Calculated properties

crystal & case & theory & remark & p-orbital spin population in the atom's PAW sphere [electrons] \\
\hline
sapphire (Al$_2$O$_3$) & Ca–Hf defect pair (Ca$_{Al}$–Hf$_{Al}$), charge -1, spin 1/2, about C3 symmetry, nucleus: O with 4 Al at 1.86 to 1.98 Å, 3.41 Å from the atom with the most spin, mean of 3 alike & HSE06 & - & 0.003 \\
monoclinic ZrO$_2$ & N–Sc defect pair (N$_{O}$–Sc$_{Zr}$), charge -1, spin 1/2, on the O site with 4 Zr at a mean 2.21 Å, about C1 symmetry, nucleus: O with 2 Zr at 2.05 to 2.13 Å and 1 Sc at 2.07 Å, 2.64 Å from the atom with the most spin & HSE06 & this charge is never the stable one & 0.035 \\